{"compound": "Y5SnS4", "space_group": "I4/m", "system": "(1 1 0) surface plane, 12.5-Å-thick slab", "method": "DFT-HSE06", "remark": "doubtful: it includes the strain energy of another functional's geometry", "surface energy per unit area [J m⁻²]": 0.88}
{"compound": "Zr2AuZn", "space_group": "I4/mmm", "system": "substitutional Mg impurity at the Zn site (Mg_Zn), 1 of 8 replaced", "method": "DFT-r2SCAN", "DOS within ~0.4 eV of E_F [states/eV per atom]": 0.932}
{"compound": "ScZrTi2P2", "space_group": "I4mm", "system": "substitutional Cl impurity at the P site (Cl_P) (next to 4 Sc, 4 Ti and 1 Zr), 1 of 10 replaced", "method": "DFT-PBEsol", "substitution energy E_sub [eV]": 1.59}
{"compound": "KMoPO5Cl", "space_group": "P4/nmm", "system": "Si substituting for P, 1 in 4", "method": "r2SCAN+D3(BJ)-ATM", "substitution energy E_sub [eV]": -0.91}
{"compound": "Sc2Mn2Ga2C", "space_group": "C2/m", "method": "MACE-MPA-0 (machine-learned potential)", "bulk modulus K [GPa]": 96}
{"compound": "Ca2ScCu9", "space_group": "C2/m", "system": "(1 0 0) surface plane, 8.2-Å-thick slab", "method": "DFT-PBEsol", "surface energy per unit area [J m⁻²]": 1.17}
{"compound": "CaBi2O4", "space_group": "R-3m", "method": "DFT-HSE06", "calculated VBM–CBM gap [eV]": 3.21}
{"compound": "Mn3Co", "system": "(0001)-oriented film, approx. thickness 8 Å, Ni instead of the outermost Co", "method": "DFT (LDA)", "calculated VBM–CBM gap [eV]": 0.00}
{"compound": "MgGaAlSe2Te2", "space_group": "P1", "system": "substitutional S impurity at the Se site (S_Se) (site 2 of 2), S doping level: 10%", "method": "CAM-B3LYP", "calculated largest E_g near the Fermi energy [eV]": 5.505, "calculated highest occupied to lowest unoccupied eigenvalue gap [eV]": 5.505}
{"compound": "BeCu2Br4", "space_group": "I-42m", "method": "DFT-r2SCAN", "calculated E_g^dir [eV]": 2.319}
{"compound": "PdNi3", "space_group": "C2/m", "system": "(0 1 0) surface plane, 7.7-Å-thick slab", "method": "DFT-HSE06", "remark": "doubtful: the cells may be in different spin or electronic states, so their differences needn't come from the stated change", "DOS within ~0.2 eV of E_F [states/eV per atom]": 0.207, "degree of spin polarisation around E_F [%]": -19.29, "largest atomic spin magnetic moment [μB]": 1.163}
{"compound": "TiBr2", "space_group": "C2/m", "system": "sheet, 4 layers", "method": "rev-vdW-DF2", "E_vac − E_CBM [eV]": 4.35}
{"compound": "RaMnN3", "space_group": "Cmcm", "system": "neutral Ra vacancy (V_Ra), 30-atom supercell, referenced to the pure elements", "method": "DFT-PBEsol", "E_f [eV]": 3.38}
{"compound": "dimanganese boride (Mn2B)", "space_group": "Fddd", "method": "PBEsol+DMFT", "largest persistent d-electron local moment in the paramagnet [μB]": 0.372, "largest instantaneous d-electron local moment [μB]": 1.977, "quasiparticle mass renormalisation": 1.471}
{"compound": "stannite Cu2HgGeTe4", "space_group": "I-42m", "system": "(1 0 0) surface plane, 12.3-Å-thick slab", "method": "DFT-r2SCAN", "ionization potential [eV]": 4.80}
{"compound": "FeIr2Pd", "space_group": "R3m", "system": "(11-20) surface plane, 4.0-Å-thick slab", "method": "DFT-r2SCAN", "DOS within ~0.2 eV of E_F [states/eV per atom]": 0.866, "degree of spin polarisation around E_F [%]": -1.35, "largest atomic spin magnetic moment [μB]": 3.299}